First-principles data

When hexagonal Y-Pt-Al compound YPt2Al(10-10) [P6_3/mmc] (7.5 Å slab) is calculated with MVS (remark: doubtful), the DOS near EF (about ±0.2 eV) is 0.513 states/eV per atom.